DFT results

With HSE06, we obtain for PbCs2ClBr5 [I4mm] a calculated bandgap energy of 1.62 eV.
With r2SCAN+SOC, we obtain for Sc2LuS4 [C2/m] a calculated bandgap energy of 0.00 eV.
With PBEsol, we obtain for Si2CN4 [Aea2] (+2.4% uniaxial strain parallel to [100]) a calculated bandgap energy of 4.25 eV.
Calculations on ordered CsGaBr0.5Cl2.5 [P1] (+1% isotropic strain within the (001) plane) with HSE06 yield a calculated bandgap energy of 4.78 eV.
With HSE06, we obtain for HgZn2AgMg2 [C2/m] (+2.25% isotropic strain within the (001) plane) a calculated bandgap energy of 0.00 eV.
Calculations on ordered Ba0.5Sr0.5Cu2O3 [C2/m] with HSE06 yield a calculated bandgap energy of 0.00 eV.
With MS0, we obtain for ordered Mg0.25Zn0.75Se0.5Te0.5 [Cm] a calculated bandgap energy of 1.33 eV.
Calculations on In4AsPSb2 [I-4] (+2% uniaxial strain along [001]) with HSE06 yield a calculated bandgap energy of 0.46 eV.
With r²SCAN, we obtain for MgIn2Hf3Ir6 [Immm] a calculated bandgap energy of 0.00 eV.
With HSE06, we obtain for GaAl4NAs4 [Imm2] (at 6 GPa) a calculated bandgap energy of 0.55 eV.
Calculations on VRh [Cmmm] (+0.8% uniaxial strain along [001]) with LDA yield a calculated bandgap energy of 0.00 eV.
Calculations on CaClI [C2/m] (+1.5% uniaxial strain parallel to [001]) with HSE06+D3 yield a calculated bandgap energy of 5.36 eV.
With HSE06, we obtain for InCoIrLu [Imm2] a calculated bandgap energy of 0.00 eV.
With HSE03, we obtain for SnGeBi2S5 [R3m] (remark: doubtful: the gap is so narrow that the bands may be crossed or inverted) a calculated bandgap energy of 0.12 eV.
With HSE06, we obtain for Mg2CdZnSe4 [Amm2] a calculated bandgap energy of 2.55 eV.
With SCAN, we obtain for hexagonal WC [P-6m2] (strained +4.5% in shear between [0001] and [11-20]) a calculated bandgap energy of 0.00 eV. In the lab, unstrained WC (P-6m2) shows a band gap of 0 eV (a metal, no gap).
With DD-r2SCANH, we obtain for rock-salt MgSe [Fm-3m] (+3.6% uniaxial strain along [001], other dimensions held) a calculated bandgap energy of 3.15 eV. Measurements on unstrained MgSe (zincblende, F-43m) find a band gap of 4.0 eV.
Calculations on TaAu3 [P-6m2] with SCAN yield a calculated bandgap energy of 0.00 eV.
Calculations on ordered Cs1.5Rb0.5Se [P-4m2] (external pressure of 0.5 GPa) with HSEsol yield a calculated bandgap energy of 2.53 eV.
With BLYP, we obtain for Sc3LuN4 [P4/mmm] a calculated bandgap energy of 0.00 eV.
Calculations on L12 Fe3Ge (-1.6% isotropic strain within the (001) plane) with PBEsol+DMFT yield a calculated bandgap energy of 0.00 eV.
With LDA, we obtain for CsYIn2I2Br4 [P1] a calculated bandgap energy of 1.80 eV.
With HISS+SOC, we obtain for Cu2MgB2 [I4/mmm] a calculated bandgap energy of 0.00 eV.
Calculations on ordered Hf0.5Zr0.5SeTe [P-3m1] (+0.5% isotropic strain within the (0001) plane) with HSE12 yield a calculated bandgap energy of 0.00 eV.
Calculations on Ge3S4Te2 [P-3m1] (at the lattice parameters of Hf3S4Te2) with HSE06 yield a calculated bandgap energy of 0.00 eV.
With HSE06, we obtain for Rb2O [P6_3/mmc] a calculated bandgap energy of 0.91 eV.
Calculations on K3GeSe3 [C2/m] (-3.6% isotropic strain within the (010) plane) with r2SCAN0 yield a calculated bandgap energy of 3.78 eV.
With HSE06, we obtain for SrNaSb [F-43m] (at the lattice parameters of NaSrAs) a calculated bandgap energy of 2.26 eV.
Calculations on VMnGa [I4mm] (on the lattice of VMnAl) with HSE06 yield a calculated bandgap energy of 0.00 eV.
Calculations on ordered Sc0.5Al0.5N [R-3m] (strained +4.5% in shear between [1-100] and [11-20]) with PBEsol yield a calculated bandgap energy of 0.61 eV.
Calculations on PbLiNaGeS4 [I-4] with PBE0 yield a calculated bandgap energy of 3.80 eV.
Calculations on NiInLa2B2N2 [P-4m2] with HSE06 yield a calculated bandgap energy of 0.00 eV.